DFT results

With GAM, we obtain for ZrHf₂Ta₂Co (I4̄m2, #119) (remark: doubtful: it includes the strain energy of another functional's geometry) a formation energy per atom of 0.08 eV/atom.
Calculations on Sr₂AgPdAu₈ (P6̄m2, #187) with MACE-MPA-0 (machine-learned potential) yield a formation energy per atom of -0.45 eV/atom.
Calculations on SrCaRuCuZn6 (Cm) with HSE (remark: doubtful: it includes the strain energy of another functional's geometry) yield a formation energy per atom of -0.13 eV/atom.
With HSE, we obtain for Cs₂IBr₃ (Cm, #8) a formation energy per atom of -1.38 eV/atom.
With GGA-PBEsol, we obtain for Mn12SiGe3 (Pm-3m) (remark: doubtful) a formation energy per atom of -0.22 eV/atom.
Calculations on MgIrZn₂ (I4/mmm, #139) with MACE-MPA-0 (machine-learned potential) yield a formation energy per atom of -0.31 eV/atom.
With r²SCAN, we obtain for Lu₂Hf₄C₃N₃ (P2/m, #10) a formation energy per atom of -1.60 eV/atom.
Calculations on V2Al3 (P4/m) with GGA-PBEsol yield a formation energy per atom of -0.20 eV/atom.
With HSE, we obtain for Cu₇Zn₂ (P6̄2m, #189) (remark: doubtful: it includes the strain energy of another functional's geometry) a formation energy per atom of -0.02 eV/atom.
Calculations on CuInSn (R3̄m, #166) with r2SCAN+SOC (remark: doubtful: it includes the strain energy of another functional's geometry) yield a formation energy per atom of -0.01 eV/atom.
With GGA-PBEsol, we obtain for Cd₃ZnHgSeTe₄ (Pm, #6) a formation energy per atom of -0.36 eV/atom.
Calculations on MgCd2ZnTe4 (P-42m) with HSE yield a formation energy per atom of -0.70 eV/atom.
With r2SCAN-L, we obtain for Ta₅S₈ (C2/m, #12) (remark: doubtful: it includes the strain energy of another functional's geometry) a formation energy per atom of -1.16 eV/atom.
With MACE-MPA-0 (machine-learned potential), we obtain for In₂TaNbO₈ (C2, #5) a formation energy per atom of -2.39 eV/atom.
Calculations on W₂MoCrC₃N (P1, #1) with GGA-PBEsol yield a formation energy per atom of -0.21 eV/atom.
With SCAN+rVV10, we obtain for SnGe₂SiTe₄S₄ (P2, #3) (remark: doubtful: it includes the strain energy of another functional's geometry) a formation energy per atom of -0.24 eV/atom.
Calculations on Co₂PtSi₂ (P4/mbm, #127) with MACE-MPA-0 (machine-learned potential) yield a formation energy per atom of -0.48 eV/atom.
With PET-OMat-S (machine-learned potential), we obtain for TiNi₄Cu₃ (I4/mmm, #139) a formation energy per atom of -0.18 eV/atom.
With SCAN, we obtain for In₂GaTe₃ (C2/m, #12) (remark: doubtful: it includes the strain energy of another functional's geometry) a formation energy per atom of -0.26 eV/atom.
Calculations on HfAg4Zn5 (P4/mmm) with PET-MAD-S 1.6 (machine-learned potential) yield a formation energy per atom of -0.09 eV/atom.
Calculations on HfIrSb (P4̄2m, #111) with r²SCAN yield a formation energy per atom of -0.76 eV/atom.
With PET-MAD-S 1.6 (machine-learned potential), we obtain for a sheet of BiSb₃S₃Te₃ (Pm, #6) (thickness 1 layer) (remark: doubtful: it includes the strain energy of another functional's geometry) a formation energy per atom of -0.20 eV/atom.
Calculations on a sheet of InGa₃TeSe₃ (Cm, #8) (thickness 1 layer) with DFT-LDA (remark: doubtful: it includes the strain energy of another functional's geometry) yield a formation energy per atom of -0.42 eV/atom.
With DFT-LDA, we obtain for BaSr₄Ca (P4/mmm, #123) (remark: doubtful: it includes the strain energy of another functional's geometry) a formation energy per atom of 0.06 eV/atom.